Mg3CdZn2S6 (Cm)
functional: evGW@r2SCAN
calculated band gap: 4.5 eV

cadmoselite (cadmium selenide)
functional: DFT (LDA)
calculated lowest direct bandgap: 0.465 eV
lab value: band gap 1.75 eV (wurtzite, 300 K)